First-principles data

- CoCp(CO)2 adsorbed on hydroxylated bixbyite In2O3(111), with 3.4 bridging OH per nm², coverage 0.56 per nm², intact: ωB97M-V//r²SCAN+rVV10 (remark: not checked against measurements; a bond of the surface opens) adsorption energy (negative if bound) -0.98 eV
- elementary step cyclo[CCCH2CH2CH(O)CCH2CH]* + O* -> cyclo[CCCH2CH2CH(O)CCHCH]* + OH* on the Ir(100) surface: harmonic transition-state theory on r²SCAN+rVV10//rev-vdW-DF2 (remark: the same calculation in rev-vdW-DF2 missed its lab check on barriers) log10 of the forward rate constant in s⁻¹ (200 °C, per site at unit coverages) 2.6, log10 of the forward rate constant in s⁻¹ (300 °C, per site at unit coverages) 4.5, log10 of the forward rate constant in s⁻¹ (400 °C, per site at unit coverages) 5.7, log10 of the backward rate constant in s⁻¹ (300 °C, per site at unit coverages) 1.8
- pre-reactive complex for the protonolysis reaction ScBr3 + CH3SH → Sc(CH3S)Br2 + HBr in the gas phase, singlet: PW6B95-D3(BJ)//ωB97X-D3(BJ) (remark: not checked against measurements) enthalpy at 298 K relative to the separated reactants -112.2 kJ/mol
- interstitial oxygen near the interface between amorphous Al2O3 and the underlying amorphous In3GaZn2O8, 2.6 Å into the amorphous In3GaZn2O8 from interface 2, bonded to 1 O + 1 Zn at charge +1, bonded to 1 Ga + 1 In + 1 Zn at charge -2, Fermi level at the VBM of amorphous In3GaZn2O8, against O2 molecules: HISS (remark: one site in one model; its depth differs with its charge; not checked against measurements) formation energy (charge -2) 4.39 eV
- 2H-AlN, Au substituting for Al, net spin 2 μB at charge +2 and 3 μB at charge +1: HSE06 (remark: such energies were too low in their lab check) vertical emission energy if radiative (electron capture at charge +2) 4.69 eV, vertical photoionization energy (hole release from charge +2) 0.91 eV
- BAs (F-43m) with Be on 6.25% of the B sites (2.3×10²¹ cm⁻³), periodic array of neutral dopants, at the undoped r2SCAN lattice, no spin-orbit coupling: LAK on r²SCAN geometries (remark: the same calculation in HSE06 missed its lab check) optical effective mass (undoped host with as many holes in rigid bands) 0.388 m_e, unscreened plasma energy (undoped host with as many holes in rigid bands) 2.85 eV
- antipolar Pbca phase of ZrO2 with 12.5% Ti substitution on the cation sublattice, clamped to the polar phase's (001) plane at -2% biaxial strain, in its own lowest orientation, one quasi-random Zr28Ti4O64 cell: PBEsol (remark: not checked against measurements) computed band gap (counting any defect levels) 2.92 eV
- t-ZrO2 (101) slab in vacuum (P42/nmc, 6 cation layers), indexed on a 3.6 × 3.6 × 5.2 Å cell, bare, doped with 1 Zn for Zr and 1 O vacancy per 45 Å² cell, dopants in the outermost cation layer: LDA on r²SCAN+rVV10 geometries (remark: not checked against measurements; the doped film is only metastable) solution energy (taking up wurtzite ZnO and giving off monoclinic ZrO2) 0.529 eV per Zn, change on doping in the vacuum-level step (face near the dopants minus far face) 0.00 eV
- HfF4(-111) surface, reaction Hf(CH3)2* + F* + Al(CH3)3(g) → Hf(CH3)3* + AlF(CH3)2(g) at a top Hf atom (originally bonded to 6 F), 1.78 nm² cell: ωB97M-V//r²SCAN+rVV10 (remark: not checked against measurements) reaction energy of the ligand's uptake 1.00 eV
- OH-terminated amorphous SiO2 (4.1 OH nm⁻²), Cl atom (in a molecule with no bond to the surface; bonded to W; one of 6 alike) of intact adsorbed WCl6, coverage 0.69 per nm²: r²SCAN on r²SCAN+rVV10 geometries (remark: one small patch, and a learned potential made the glass; the surface is metastable, as it has a lower form) Bader charge of Cl (ground state) -0.41 e, range of the initial-state Cl 2p3/2 shifts over the like atoms (highest less lowest) 0.71 eV
- amorphous HfO2 with 6.7 F atoms/nm², Cl atom (bonded to Zr) of intact adsorbed ZrCl4, coverage 0.84 per nm²: r²SCAN ΔSCF on r²SCAN+rVV10 geometries (remark: not checked against measurements; one small patch, and a learned potential made the glass; the surface is metastable, as it has a lower form; a bond of the surface opens) core-level Cl 2p3/2 binding-energy shift (relative to Cl bonded to Zr in gaseous ZrCl4) -1.26 eV, initial-state part of the Cl 2p3/2 shift (relative to Cl bonded to Zr in gaseous ZrCl4) -0.28 eV, final-state (screening) part of the Cl 2p3/2 shift (relative to Cl bonded to Zr in gaseous ZrCl4) -0.98 eV
- ZB InP, Si substituting for In adjacent to an In vacancy, charge -1, C1 symmetry, local vibrational mode: the 5th highest of 7, mostly of atoms other than the defect's Si, in a phonon gap: r2SCAN (remark: its lab check passed, but had no case like this; a nearby empty level may soften the modes too much) harmonic wavenumber 236 cm-1, harmonic wavenumber (³⁰Si in place of ²⁸Si at the defect's Si) 235 cm-1
- diffusion of the pair of substitutional Cu and a vacancy on Ta sites along the (0001) twin boundary in WC-type TaN: RPBE (remark: not checked against measurements) migration barrier (along [11-20]) 2.84 eV, migration barrier (along [-1100]) 2.84 eV
- the reaction Ni(dmap)2* → Ni(CH3N(CH3)CH2C(CH3)O)(dmap)* + H* on Ni/Si-terminated NiSi(111) precovered with 5.2 Cl per nm², 1.54 nm² cell, dmap: 1-dimethylamino-2-propoxide: rev-vdW-DF2 (remark: this method missed its lab check on clean surfaces' barriers; the layer rearranges into a higher form than its reference, and a lower one may exist; the search may have missed a lower arrangement of the layer) activation barrier from the adsorbed reactant 1.53 eV, energy of the transition state relative to the gas-phase reactant -1.18 eV
- the gas-phase dissociative ionization e⁻ + PMe2(NEtMe) → PMe2 + NEtMe⁺ (rearranged) + 2 e⁻: B2GP-PLYP-D3(BJ)//ωB97X-D3(BJ) (remark: not checked against measurements) thermochemical threshold energy at 0 K 8.06 eV
- reaction Cr(C6H6)(CO)3(g) → Cr(C6H6)(CO)2(g) + CO(g): B2GP-PLYP-D3(BJ)//ωB97X-D3(BJ) (remark: not checked against measurements; the double hybrid and the other functionals disagree; a ground state's spin is unsure; spin-contaminated) bond dissociation energy at 0 K 3.61 eV
- regular As-As bond + N, near the Al2O3/In0.5Ga0.5As(001) interface, As-terminated, 1.2 Å into the In0.5Ga0.5As from interface 1, the upper As-terminated (001) face of In0.5Ga0.5As against Al2O3: HSE06 (remark: one site in one model; this method missed its lab check) isotropic As-75 hyperfine coupling of the atom with the most spin (charge state 0) 93.7 MHz
- α-Al2O3(1-102) hydroxylated to 4.1 terminal OH and 4.1 bridging OH per nm², etch step *Al + *OH + HF(g) → *Al-F + H2O(g) (HF turning OH into H2O), 1.22 nm² cell: HSE06-D3(BJ)//r²SCAN+rVV10 computed gap of the thin slab with its surface states (before the step) 6.15 eV, highest occupied level of the slab (before the step, relative to vacuum) -7.38 eV, lowest unoccupied level of the slab (before the step, relative to vacuum) -1.23 eV, computed gap of the thin slab with its surface states (after the step, with any gaseous product gone) 6.04 eV, highest occupied level of the slab (after the step, with any gaseous product gone, relative to vacuum) -7.63 eV, lowest unoccupied level of the slab (after the step, with any gaseous product gone, relative to vacuum) -1.59 eV
- indium gallium oxide (amorphous, 1 In per 5 Ga), Ga atom (bonded to 5 O; 2.47 Å from the defect) at interstitial H (charge -1; as a hydroxyl; nearest metals Ga at 2.4 Å, Ga at 2.5 Å, Ga at 2.5 Å, Ga at 2.7 Å and Ga at 2.8 Å): r2SCAN (remark: such values missed their lab check; a learned potential made the glass; metals trap two of the electrons, and in HSE06 such forms are almost never as stable as charge +1) quadrupole coupling C_Q of ⁷¹Ga 10.2 MHz, field-gradient asymmetry η 0.36
- gas-phase reaction MoOF4 + Si(OCH3)(OSiH3)3 → Mo(OSi(OSiH3)3)(CH3O)F4, second reactant: a molecular model of a methoxy group; surface modeled: silica: r²SCAN-D4//ωB97X-D3(BJ) (ωB97X-V for some structures) (remark: not checked against measurements) activation enthalpy at 298 K (from separated reactants, singlet path) 32.2 kJ/mol
- CoSi2 [Fm-3m], randomly placed Co atoms on Si sites, 5.8 per 100 lattice sites, or 9% of the Si sites, begun with parallel moments: PBEsol density 5.37 g/cm³, volume change from the perfect crystal with as many sites (uncertain by 0.5 points or more) -0.7 %
- the reaction C2H4* → 2 CH2* on Rh(100): rev-vdW-DF2 (remark: not checked against measurements) reaction energy (each species adsorbed separately) 0.19 eV
- gaseous P(iPr)2, name: diisopropylphosphorus: ωB97M-V//ωB97X-D3(BJ) (remark: not checked against measurements) adiabatic electron affinity 0.93 eV
- clean MgO(100), surface O atom (bonded to 5 Mg, and to W of the adsorbate; 0.3 Å above the adsorbate-free surface's top heavy atom) beside the adsorbed product of the step WF6 → WF5* + F*, coverage 0.71 per nm²: r²SCAN on r²SCAN+rVV10 geometries (remark: the product may have lower forms) Bader charge of O (ground state) -1.52 e, Bader charge of O (with the core hole, counting its charge) -0.90 e
- formation of [ZrCl3]⁻ together with rearranged [NiPr2]⁺ by electron impact on ZrCl3(NiPr2)(g): r²SCAN-D4//ωB97X-D3(BJ) (remark: not checked against measurements; a ground state's spin is unsure) thermochemical threshold energy at 0 K 7.22 eV
- paratellurite (TeO2), Mn substituting for Te: DD-RSH-CAM (remark: a charge may not be stable; this method missed its lab check) highest stable charge 3 e
- glassy SiO_x at x = 1.5 (Si44O66 structural model), one HF molecule, at one cell's bottleneck, in a ring of 7 Si and 5 O atoms, centred 2.05 Å from the nearest atom of the undisturbed glass, closest contact H to O 1.43 Å: transition-state theory on r²SCAN+rVV10 (remark: not checked against measurements; the glass is a bond-switching model; uncertain by an order of magnitude or more; a real film may be far more permeable) log10 of the permeability in mol/(m s Pa) (that cell's, dilute gas, 200 °C) -17.8, log10 of the permeability in mol/(m s Pa) (that cell's, dilute gas, 400 °C) -17.0, log10 of the permeability in mol/(m s Pa) (that cell's, dilute gas, 900 °C) -16.2
- the second transition state in the aqueous cleavage of the Si-Si bond of Si(OH)3-Si(OH)3 (a cluster model of silicon) by water, 3 further explicit waters, in pure water, associative path; at this point: Si-Si breaks: ωB97M-V/SMD//B3LYP-D4 Si-Si Wiberg bond order (bond to the leaving group) 0.40, intrinsic atomic orbital charge on the central Si 1.75 e, intrinsic atomic orbital charge on the leaving Si 1.06 e
- elementary step SiH3CH3* → SiH2CH3* + H* on the Si termination of TaSi2(10-12) at 15.7 nm⁻² F precoverage, 1.53 nm² cell: harmonic transition-state theory on RPBE//rev-vdW-DF2 (remark: the layer has a lower arrangement that the search missed; the surface itself rearranges; counts from the reactant's rearranged layer; the search may have missed a lower arrangement of the layer; may include a further rebuilding of the surface; any barrier to entering the layer is left out) log10 of the reaction probability per collision from the gas (300 °C, if the layer doesn't block it) -15.8
- surface reaction MoCl5* + SiH3* → MoCl4* + SiH3Cl* on the mixed Mo/Si-terminated (110) surface of tetragonal MoSi2: r²SCAN+rVV10//rev-vdW-DF2 (remark: the same calculation in rev-vdW-DF2 missed its lab check) activation barrier from the separately adsorbed reactants 0.57 eV
- SiO2 on Si(001) under 1.5% biaxial compression, interstitial H (charge -1; 5.1 Å into the amorphous SiO2 from the interface; nearest its centre are H at 0.0 Å, Si at 1.5 Å and O at 2.3 Å) in a stack: PBEsol on HSE06 geometries (remark: atoms' shifts narrowly missed their lab check; one small model of the interface) initial-state Si 2p binding-energy shift caused by the defect (one atom 3.2 Å from the defect's centre) -1.06 eV, initial-state Si 2p binding-energy shift caused by the defect (one atom 3.3 Å from the defect's centre) -0.60 eV
- cubic BeCu [#221], in tension along [110], other stresses relaxed: r2SCAN (remark: past the first instability in r2SCAN) distance between the Cu-Be neighbours that the load stretches most (at 22.5% tensile strain) 2.623 Å, distance between the Cu-Be neighbours that the load stretches most (at 25% tensile strain) 2.661 Å